Calculated properties

* InGaZnO4 in the amorphous state, O atom (neighbours Ga at 1.83 Å (which has 4 O), Zn at 1.95 Å (5 O), Zn at 1.98 Å (4 O)), defect-free quenched model 8 in its rearranged, lower-energy state, convolved with a 1 eV broadening function, energy axis calibrated on the observed ZnO peak: r2SCAN with half a core hole (remark: such values missed their lab check; a learned potential made the glass) O K-edge onset energy (σ = 0.25 Mb) 532.03 eV, centroid energy of the O K-edge absorption spectrum between 528 and 548 eV 538.90 eV, photon energy of the 1st of 4 absorption maxima at the oxygen K edge 535.6 eV, E_peak (O K-edge XAS, 2nd of 4 peaks) 540.3 eV, O K-edge XAS peak energy E_peak (3rd of 4) 543.3 eV, O K-edge XAS peak position (4th of 4 peaks) 546.6 eV
* L12 Pd3Pb: r2SCAN + Boltzmann transport with electron-phonon scattering (remark: this method missed its lab check) resistivity due to electron-phonon scattering at 295 K 28.1 μΩ cm, electron mean free path at 295 K, ρλ/ρph 21.9 nm
* surface reaction H2O2(ads) + Cl(ads) → OOH(ads) + HCl(ads) on Rh(111): RPBE//rev-vdW-DF2 (remark: only an estimate, as no saddle converged) activation energy Ea (reference: reactants adsorbed separately) 1.19 eV
* aqueous cleavage of the Ge-H bond of GeH(GeH3)2-H (a cluster model of germanium) by HF2⁻ with NH4⁺, 3 extra explicit H2O, [preassociated etchant] = 1 M, direct route, no adduct: LC-ωPBE-D3(BJ)/SMD//B3LYP-D4 (remark: this method missed its lab check; the change with temperature is unreliable; ωB97M-V's barriers for Ge and SiGe are far above those from measured etch rates) log10 of the Eyring rate constant per bond (s⁻¹) at 80 °C and 1 M preassociated etchant -8.3
* hydroxyl-terminated α-Al2O3(0001) at a bridging OH coverage of 15.3 nm⁻², Zr atom (in Cl2Zr; bonded to 2 Cl, and to 4 O of the surface) of the adsorbed product of the step O-H* + O-ZrCl3* → (O)2ZrCl2* + HCl (earlier: ZrCl4 binds at O-H and loses Cl as HCl), adsorbate coverage of 0.73 per nm²: PBEsol ΔSCF on r2SCAN+rVV10 geometries (remark: its lab check passed, but had no case like this; its calibration, in a metal, may not carry over; the product may have lower forms; less sure for a transition metal in a compound) Zr 3d5/2 XPS binding energy referred to the vacuum level of the surface before adsorption and calibrated to a single measured peak 185.38 eV
* gaseous Mg(vinyl)Cl⁺, doublet, cation of: chloro(vinyl)magnesium: ωB97X-D3(BJ) zero-point vibrational energy (ZPVE) 1.093 eV, minimum harmonic frequency ω_min 46 cm⁻¹, highest vibrational frequency in the harmonic approximation 3173 cm⁻¹
* Si(001)-(2×1)-H surface with SB steps (unrebonded), reaction BH3(g) + H* → BH2* + H2(g) (exchange with a surface group; the two bonds swap partners) at a surface Si atom at a step's edge, lateral cell area of 4.73 nm²: ωB97M-V//r2SCAN+rVV10 (remark: not checked against measurements; a higher saddle may lie on the way; the saddle covers only a later part of the step) Ea (relative to the adsorbed state) 0.86 eV, transition-state energy relative to the separated reactants 0.17 eV, Eb,rev referenced to the adsorbed products 0.12 eV
* bare NiAl(110), N atom (in H7NSi3; bonded to 3 Si, and to Al of the surface) of reacted trisilylamine (split into H7NSi3 (on Al and Ni) and 2 × H (on Ni)), coverage 1.08 per nm²: r2SCAN+rVV10 (remark: other products may be lower) min. N-Si bond distance 1.77 Å, N-Si bond length (max) 1.82 Å, r(N_ads–Al_surf) 2.10 Å, vertical position with respect to the top non-H surface atom prior to adsorption 2.1 Å
* GaN, osmium substitutional on gallium, M_tot = 2 μ_B at q = +3, M_tot = 1 μ_B at q = +2: r2SCAN (remark: such values missed their lab check) full width at half maximum of the emission band at 0 K for electron capture at charge +3 0.35 eV
* Ga in place of one Si atom 4.5 Å below the Si-terminated hexagonal MoSi2(10-11) surface: r2SCAN+rVV10 on rescaled rev-vdW-DF2 geometries (remark: the same calculation in rev-vdW-DF2 missed its lab check on pure metals) formation energy of substitutional Ga at the Si site relative to GaH3(g) − 3/2 H2(g) and Si(s) -1.08 eV
* SiC (F-43m), recoiling C atom, bonded to 4 Si, 184-atom cell at 0 K, kicked along [0.32 -0.48 1], 26° from pointing at a bonded neighbour, on a line that passes 0.8 Å from the Si atom 1.7 Å ahead: r2SCAN molecular dynamics (remark: not checked against measurements) stored energy of the relaxed damage for a recoil energy of 39.1 eV 11.66 eV, stored energy of the relaxed damage for a recoil energy of 42.8 eV 11.71 eV
* amorphous SiO2 with 4.1 OH per nm², reaction O-H* + Si2Cl6 → O-Si(SiCl3)Cl2* + HCl, 1.45 nm² cell, gas at 10 Pa: transition-state theory on r2SCAN+rVV10 (remark: this method missed its lab check on sticking probabilities; one patch of a glass that a learned potential made; the saddle may be that of another motion; the slab has a lower form) Arrhenius activation energy Ea with the adsorbed state as initial state, T = 250 °C 0.76 eV, log10(A / s⁻¹) for the reaction from the adsorbed state at 250 °C 11.4, decadic logarithm of the rate coefficient in s⁻¹ for reaction out of the adsorbed state at 250 °C 4.0, log10 kr (reverse reaction, kr in s⁻¹) at 250 °C 1.5, log10 of the reactive uptake coefficient at 250 °C -6.6
* h-BN-like GaN with 4.17% Lu substitution on the cation sublattice, layers constrained to be planar, 0 GPa, Ga46Lu2N48 quasirandom supercell, single configuration: HSE06 on r2SCAN+rVV10 geometries (remark: this method missed its lab check) theoretical energy band gap (counting any defect levels) 2.67 eV
* gas-phase reaction SiMe(NMe2)3 + NH3 → SiMe(NH2)(NMe2)2 + HNMe2: ωB97M-V//PBE0-D3(BJ) (remark: not checked against measurements; the barrier from the reactants' complex may be much higher) one-step enthalpic barrier at 298 K, measured from the isolated reactants 150.9 kJ/mol, one-step Gibbs free energy barrier at 298 K and 1 bar relative to the separated reactants 202 kJ/mol, one-step Gibbs free energy barrier at 500 K and 1 bar relative to the separated reactants 236 kJ/mol, one-step Gibbs free energy barrier at 700 K and 1 bar relative to the separated reactants 268 kJ/mol
* AlN (P63mc), (10-10) cleavage through a layer of substitutional In on Al sites, hexagonal wurtzite, indium at 1.62 atoms per nm² or 1 per 4 primitive cells in the plane, uncharged cell, split between atomic planes 1.79 Å apart exposing Al and N on both surfaces, In on the relaxed free surface after separation: r2SCAN (remark: may depend on the slab's thickness; may be a surface state) ionization energy from the highest occupied level of the In-containing surface 5.56 eV
* GeH2 + Cl⁺ dissociation channel of isolated GeH2Cl⁺: ωB97M-V//ωB97X-D3(BJ) (remark: not checked against measurements) dissociation energy at 0 K 8.02 eV